Simulation summary

We ran LDA on polar Pca2₁ ZrO2 containing Ga on 6.25% of cation sites together with compensating O-site vacancies on 1.56% of O sites ((111) layer strained biaxially by 0%, random alloy modelled by a single Zr30Ga2O63 SQS, no domain walls, long axis as 1 and polarization direction as 3, fluorite taken as the nonpolar reference) (remark: not checked against measurements) and found that its elastic constant C44 is 69 GPa, its elastic constant C55 is 64 GPa and its elastic constant C66 is 103 GPa.

We ran r²SCAN+rVV10 on polar orthorhombic (Pca21) Hf0.5Zr0.5O2 with La on 6.25% of the cation sites, Sc on 6.25% of the cation sites and compensating vacancies on 3.12% of the O sites (stress-free, one quasi-random Hf14Zr14La2Sc2O62 cell, single domain, axis 1 the long one and 3 along the polarization as counted from fluorite) (remark: not checked against measurements; the polar phase is strongly distorted) and found that its elastic constant C44 is 71 GPa, its elastic constant C55 is 58 GPa and its elastic constant C66 is 90 GPa.

When polar orthorhombic (Pca21) HfO2 with Ba on 3.12% of the cation sites and compensating vacancies on 1.56% of the O sites ((001) film at +1% biaxial strain, one quasi-random Hf31BaO63 cell, single domain, axis 1 the long one and 3 along the polarization as counted from fluorite) is calculated with PBEsol (remark: not checked against measurements), the elastic constant C44 is 85 GPa, the elastic constant C55 is 77 GPa and the elastic constant C66 is 109 GPa.

When polar orthorhombic (Pca21) HfO2 with Al on 3.12% of the cation sites and F on 1.56% of the anion sites (mechanically free, single Hf31AlO63F SQS, monodomain, long axis as 1, polarization as 3, sign of P taken from the fluorite reference) is calculated with PBEsol (remark: not checked against measurements), the elastic constant C44 is 88 GPa, the elastic constant C55 is 86 GPa and the elastic constant C66 is 125 GPa.

We ran r²SCAN+rVV10 on polar Pca2₁ HfO2 containing Gd on 12.5% of cation sites together with compensating O-site vacancies on 3.12% of O sites ((001) layer strained biaxially by +2%, random alloy modelled by a single Hf28Gd4O62 SQS, no domain walls, long axis as 1 and polarization direction as 3, fluorite taken as the nonpolar reference) (remark: not checked against measurements) and found that its elastic constant C44 is 77 GPa, its elastic constant C55 is 40 GPa and its elastic constant C66 is 91 GPa.

When Si-alloyed polar Pca2₁ HfO2 with Si on 6.25% of cation sites ((001) layer strained biaxially by 0%, random alloy modelled by a single Hf30Si2O64 SQS, no domain walls, long axis as 1 and polarization direction as 3, fluorite taken as the nonpolar reference) is calculated with LDA (remark: not checked against measurements), the elastic constant C44 is 88 GPa, the elastic constant C55 is 65 GPa and the elastic constant C66 is 111 GPa.

When polar orthorhombic (space group No. 29, Pca2_1) ZrO2 containing V on 12.5% of cation sites and compensating cation-site vacancies on 3.12% of cation sites (mechanically free, single Zr27V4O64 SQS, monodomain, long axis as 1, polarization as 3, sign of P taken from the fluorite reference) is calculated with LDA (remark: not checked against measurements), the elastic constant C44 is 65 GPa, the elastic constant C55 is 50 GPa and the elastic constant C66 is 87 GPa.

When Ge-alloyed polar Pca2₁ Hf0.5Zr0.5O2 with Ge on 6.25% of cation sites ((001) layer strained biaxially by -3%, random alloy modelled by a single Hf15Zr15Ge2O64 SQS, no domain walls, long axis as 1 and polarization direction as 3, fluorite taken as the nonpolar reference) is calculated with r²SCAN+rVV10 (remark: not checked against measurements), the elastic constant C44 is 98 GPa, the elastic constant C55 is 103 GPa and the elastic constant C66 is 147 GPa.

We ran r²SCAN+rVV10 on Ti-alloyed polar Pca2₁ HfO2 with Ti on 6.25% of cation sites ((111) layer strained biaxially by 0%, random alloy modelled by a single Hf30Ti2O64 SQS, no domain walls, long axis as 1 and polarization direction as 3, fluorite taken as the nonpolar reference) (remark: not checked against measurements) and found that its elastic constant C44 is 96 GPa, its elastic constant C55 is 93 GPa and its elastic constant C66 is 138 GPa.

We ran LDA on polar Pca2₁ ZrO2 containing Lu on 18.8% of cation sites together with compensating O-site vacancies on 4.69% of O sites (mechanically free, single Zr26Lu6O61 SQS, monodomain, long axis as 1, polarization as 3, sign of P taken from the fluorite reference) (remark: not checked against measurements; the polar phase is strongly distorted) and found that its elastic constant C44 is 64 GPa, its elastic constant C55 is 64 GPa and its elastic constant C66 is 77 GPa.

We ran HSE06 on polar orthorhombic (Pca21) ZrO2 with Gd on 6.25% of the cation sites, Ti on 3.12% of the cation sites and compensating vacancies on 1.56% of the O sites (stress-free, one quasi-random Zr29Gd2TiO63 cell, single domain, axis 1 the long one and 3 along the polarization as counted from fluorite) (remark: not checked against measurements) and found that its elastic constant C44 is 76 GPa, its elastic constant C55 is 51 GPa and its elastic constant C66 is 101 GPa.

When orthorhombic Pca2_1 HfO2:Sc (6.25% of cation sites) with compensating vacancies on 1.56% and additional uncompensated vacancies on 1.56% of the O sites (mechanically free, single Hf30Sc2O62 SQS, monodomain, long axis as 1, polarization as 3, sign of P taken from the fluorite reference) is calculated with r2SCAN (remark: not checked against measurements), the elastic constant C44 is 89 GPa, the elastic constant C55 is 85 GPa and the elastic constant C66 is 122 GPa.

We ran HSE06 on ZrO2:Ge (polar orthorhombic, Pca2_1) with Ge on 6.25% of cation sites and 3.12% of O sites vacant, the vacancies uncompensated (mechanically free, single Zr30Ge2O62 SQS, monodomain, long axis as 1, polarization as 3, sign of P taken from the fluorite reference) (remark: not checked against measurements) and found that its elastic constant C44 is 80 GPa, its elastic constant C55 is 69 GPa and its elastic constant C66 is 95 GPa.

When Pca2₁ HfO2 with Si on 6.25% and Ce on 6.25% of the cation sites (mechanically free, single Hf28Si2Ce2O64 SQS, monodomain, long axis as 1, polarization as 3, sign of P taken from the fluorite reference) is calculated with LDA (remark: not checked against measurements), the elastic constant C44 is 80 GPa, the elastic constant C55 is 62 GPa and the elastic constant C66 is 108 GPa.

We ran r2SCAN on polar Pca2₁ Hf0.5Zr0.5O2 containing Gd on 12.5% of cation sites together with compensating O-site vacancies on 3.12% of O sites ((001) layer strained biaxially by 0%, random alloy modelled by a single Hf14Zr14Gd4O62 SQS, no domain walls, long axis as 1 and polarization direction as 3, fluorite taken as the nonpolar reference) (remark: not checked against measurements) and found that its elastic constant C44 is 75 GPa, its elastic constant C55 is 59 GPa and its elastic constant C66 is 97 GPa.

When polar orthorhombic (Pca21) ZrO2 with La on 12.5% of the cation sites and compensating vacancies on 3.12% of the O sites (stress-free, one quasi-random Zr28La4O62 cell, single domain, axis 1 the long one and 3 along the polarization as counted from fluorite) is calculated with r2SCAN (remark: not checked against measurements; the polar phase is strongly distorted), the elastic constant C44 is 65 GPa, the elastic constant C55 is 54 GPa and the elastic constant C66 is 73 GPa.

When polar Pca2₁ HfO2 containing Ca on 3.12% of cation sites together with compensating O-site vacancies on 1.56% of O sites ((111) layer strained biaxially by +1%, random alloy modelled by a single Hf31CaO63 SQS, no domain walls, long axis as 1 and polarization direction as 3, fluorite taken as the nonpolar reference) is calculated with PBEsol (remark: not checked against measurements), the elastic constant C44 is 83 GPa, the elastic constant C55 is 77 GPa and the elastic constant C66 is 113 GPa.

We ran LDA on Pca2₁ ZrO2 with Ge on 3.12% and Ti on 3.12% of the cation sites (mechanically free, single Zr30GeTiO64 SQS, monodomain, long axis as 1, polarization as 3, sign of P taken from the fluorite reference) (remark: not checked against measurements) and found that its elastic constant C44 is 81 GPa, its elastic constant C55 is 81 GPa and its elastic constant C66 is 119 GPa.

When polar orthorhombic (space group No. 29, Pca2_1) ZrO2 containing Nb on 12.5% of cation sites and compensating cation-site vacancies on 3.12% of cation sites (mechanically free, single Zr27Nb4O64 SQS, monodomain, long axis as 1, polarization as 3, sign of P taken from the fluorite reference) is calculated with r2SCAN (remark: not checked against measurements), the elastic constant C44 is 73 GPa, the elastic constant C55 is 71 GPa and the elastic constant C66 is 108 GPa.

We ran r2SCAN on polar orthorhombic (Pca21) ZrO2 with Sc on 6.25% of the cation sites and compensating vacancies on 1.56% of the O sites ((001) film at -2% biaxial strain, one quasi-random Zr30Sc2O63 cell, single domain, axis 1 the long one and 3 along the polarization as counted from fluorite) (remark: not checked against measurements) and found that its elastic constant C44 is 82 GPa, its elastic constant C55 is 88 GPa and its elastic constant C66 is 128 GPa.

We ran LDA on Pca2₁ HfO2 with Gd on 6.25% and Ta on 6.25% of the cation sites (mechanically free, single Hf28Gd2Ta2O64 SQS, monodomain, long axis as 1, polarization as 3, sign of P taken from the fluorite reference) (remark: not checked against measurements) and found that its elastic constant C44 is 93 GPa, its elastic constant C55 is 97 GPa and its elastic constant C66 is 138 GPa.

We ran r²SCAN+rVV10 on Ti-alloyed polar Pca2₁ ZrO2 with Ti on 18.8% of cation sites (mechanically free, single Zr26Ti6O64 SQS, monodomain, long axis as 1, polarization as 3, sign of P taken from the fluorite reference) (remark: not checked against measurements) and found that its elastic constant C44 is 74 GPa, its elastic constant C55 is 49 GPa and its elastic constant C66 is 104 GPa.

We ran PBEsol on Pca2₁ ZrO2 with La on 6.25% and W on 3.12% of the cation sites (mechanically free, single Zr29La2WO64 SQS, monodomain, long axis as 1, polarization as 3, sign of P taken from the fluorite reference) (remark: not checked against measurements) and found that its elastic constant C44 is 77 GPa, its elastic constant C55 is 73 GPa and its elastic constant C66 is 107 GPa.

We ran LDA on polar orthorhombic (Pca21) ZrO2 with Sn on 12.5% of the cation sites (stress-free, one quasi-random Zr28Sn4O64 cell, single domain, axis 1 the long one and 3 along the polarization as counted from fluorite) (remark: not checked against measurements) and found that its elastic constant C44 is 86 GPa, its elastic constant C55 is 83 GPa and its elastic constant C66 is 124 GPa.